Calculations on a periodically ordered alloy containing 1 Sn_Ru per 16 Ru lattice sites in ruthenium (Ru) in P6_3/mmc, hexagonal (P-6m2 Ru15Sn cell, zero net charge, [0001] tensile loading, transverse and shear stresses relaxed) with DFT (PBEsol) yield a true stress at 1% tensile strain of 4.85 GPa, a true stress at 2.5% tensile strain of 11.6 GPa, a true stress at 5% tensile strain of 21.3 GPa, a true stress at 7.5% tensile strain of 28.9 GPa, a true stress at 10% tensile strain of 33.2 GPa and a true stress at 12.5% tensile strain of 33.9 GPa. With r2SCAN meta-GGA, we obtain for beryllium selenide (BeSe) in F-43m, cubic (under [100] uniaxial tensile stress) (remark: past the first instability in r2SCAN) a true stress at 30% tensile strain of 30.0 GPa, a true stress at 32.5% tensile strain of 31.5 GPa, a true stress at 35% tensile strain of 32.9 GPa, a true stress at 37.5% tensile strain of 34.0 GPa, a true stress at 40% tensile strain of 34.9 GPa and a true stress at 42.5% tensile strain of 35.7 GPa. Calculations on CoAl in Pm-3m (under a constant hydrostatic pressure of 4 GPa, in tension along [100], other stresses relaxed, stress and strain counted from the hydrostatic state) with RPBE (remark: past the first instability in r2SCAN) yield a true stress at 27.5% tensile strain of 21.8 GPa, a true stress at 30% tensile strain of 23.9 GPa, a true stress at 32.5% tensile strain of 26.3 GPa, a true stress at 35% tensile strain of 28.9 GPa, a true stress at 37.5% tensile strain of 31.5 GPa and a true stress at 40% tensile strain of 33.9 GPa. Calculations on a periodically ordered alloy containing 1 Cd_In per 8 In lattice sites in indium phosphide (InP) in F-43m, cubic (F-43m In7CdP8 cell, zero net charge, [111] tensile loading, transverse and shear stresses relaxed) with r2SCAN meta-GGA yield a true stress at 15% tensile strain of 12.2 GPa, a true stress at 17.5% tensile strain of 12.6 GPa, a true stress at 18.8% tensile strain of 12.6 GPa and a true stress at 20% tensile strain of 8.65 GPa. With r2SCAN meta-GGA, we obtain for palladium silicide (Pd2Si) in P-62m, hexagonal (Fe2P-type crystal, [10-10] tensile test, cell otherwise free to relax) (remark: past the first instability in r2SCAN) a true stress at 20% tensile strain of 11.8 GPa, a true stress at 22.5% tensile strain of 12.1 GPa, a true stress at 25% tensile strain of 12.1 GPa, a true stress at 27.5% tensile strain of 12.1 GPa, a true stress at 30% tensile strain of 12.1 GPa and a true stress at 32.5% tensile strain of 12.3 GPa. Calculations on NbAl3 in I4/mmm (D022 structure, under a constant hydrostatic tension of 2 GPa, in tension along [001], other stresses relaxed, stress and strain counted from the hydrostatic state) with DFT (PBEsol) (remark: past the first instability in r2SCAN) yield a true stress at 17.5% tensile strain of 27.5 GPa, a true stress at 20% tensile strain of 28.6 GPa, a true stress at 22.5% tensile strain of 29.2 GPa, a true stress at 25% tensile strain of 29.3 GPa, a true stress at 27.5% tensile strain of 28.9 GPa and a true stress at 30% tensile strain of 28.3 GPa. With r2SCAN meta-GGA, we obtain for beryllium oxide (BeO) in P6_3mc, hexagonal (wurtzite, uniaxial tension along [10-10], all other stress components relaxed) a true stress at 13.2% tensile strain of 38.3 GPa, a true stress at 14.1% tensile strain of 38.2 GPa, a true stress at 14.6% tensile strain of 37.9 GPa, a true stress at 14.8% tensile strain of 37.1 GPa and a true stress at 15% tensile strain of 36.7 GPa. With rev-vdW-DF2, we obtain for tungsten disulfide (WS2) in P6_3/mmc, hexagonal (2H phase, stretched in the [0001] direction, transverse and shear stresses relaxed) a true stress at 1% tensile strain of 0.46 GPa, a true stress at 2.5% tensile strain of 0.96 GPa, a true stress at 5% tensile strain of 1.51 GPa, a true stress at 7.5% tensile strain of 1.74 GPa, a true stress at 8.8% tensile strain of 1.83 GPa and a true stress at 9.4% tensile strain of 1.84 GPa.